compound  space group  case  theory  remark  overall reaction energy per atom removed [eV]
β-ZrF$_{4}$(100) slab with one ZrF$_{4}$ unit added  -  reaction Zr* + 4 F* + 3 H(Me2amd)(g) → ZrF(Me2amd)3(g) + 3 HF(g) (Me2amd = N,N'-dimethylacetamidinate) at the added Zr atom (originally bonded to 6 F), surface unit cell of 1.54 nm²  RPBE//r²SCAN+rVV10  r2SCAN+rVV10 missed its lab check on which materials etch  2.40
HfF$_{4}$(100) facet  -  reaction Hf* + 4 F* + 3 SiBr4(g) → Hf vacancy + HfFBr3(g) + 3 SiFBr3(g) at a top Hf atom (originally bonded to 6 F), surface unit cell of 1.52 nm²  ωB97M-V//r²SCAN+rVV10  r2SCAN+rVV10 missed its lab check on which materials etch  2.65
chlorinated (-111) facet of m-HfO$_{2}$ carrying 9.2 Cl per square nanometre  -  reaction Hf* + 4 Cl* + 3 HNMe2(g) → Hf vacancy + HfCl(NMe2)3(g) + 3 HCl(g) at a top Hf atom (originally bonded to 4 O and 3 Cl), surface unit cell of 1.31 nm²  RPBE//r²SCAN+rVV10  r2SCAN+rVV10 missed its lab check on which materials etch; includes the strain of a crowded layer; may include a rearrangement of the surface  0.50
fluorinated alpha-Al$_{2}$O$_{3}$(0001), 10.2 F/nm²  -  reaction Al* + 3 F* + Hhfac(g) → Al vacancy + AlF2(hfac)(g) + HF(g) at a top Al atom (originally bonded to 3 F and 3 O), reconstructed surface, 1.37 nm² cell  ωB97M-V//r²SCAN+rVV10  r2SCAN+rVV10 missed its lab check on which materials etch; the starting site has a lower form; the surface has many rebuilt forms, and lower ones may exist  3.65
ZnF$_{2}$(110) facet  -  reaction Zn* + 2 F* + Al(CH3)3(g) → Zn vacancy + ZnF(CH3)(g) + AlF(CH3)2(g) at a top Zn atom (originally bonded to 5 F), surface unit cell of 1.65 nm²  rev-vdW-DF2//r²SCAN+rVV10  r2SCAN+rVV10 missed its lab check on which materials etch  1.54
F-terminated β-Ga$_{2}$O$_{3}$(010) (11.6 F/nm²)  -  reaction Ga* + 3 F* + 3 H2(g) → Ga vacancy + GaH3(g) + 3 HF(g) at a top Ga atom (originally bonded to 3 F and 2 O), surface unit cell of 1.37 nm²  ωB97M-V//r²SCAN+rVV10  r2SCAN+rVV10 missed its lab check on which materials etch; the surface is metastable, as it has a lower form  6.55
LaF$_{3}$(0001) facet  -  reaction La* + 3 F* + SiI4(g) → La vacancy + LaF2I(g) + SiFI3(g) at a top La atom (originally bonded to 9 F), surface unit cell of 1.33 nm²  HSE06-D3(BJ)//r²SCAN+rVV10  r2SCAN+rVV10 missed its lab check on which materials etch  5.38
bulk TiO$_{2}$ crystal  I41/amd  etch reaction TiO2(s) + 4 CH3OH(g) → Ti(OCH3)4(g) + 2 H2O(g)  HSE06-D3(BJ)//r²SCAN+rVV10  only r2SCAN+rVV10 has a lab check's verdict  1.11